Sc2InAl3N6 in Amm2, +2% (001) biaxial strain by PBE => lattice parameter a 4.480 angstrom, unit cell dimension b 4.484 angstrom, lattice parameter c 12.71 angstrom, mass density 4.809 g/cm3, average nearest-neighbor distance 2.039 angstrom, shortest Al–neighbor distance in the first coordination shell 1.968 angstrom
Zn4Ga2O7 in P6_3/mmc by PBEsol => average volume per atom 11.2 Å³ per atom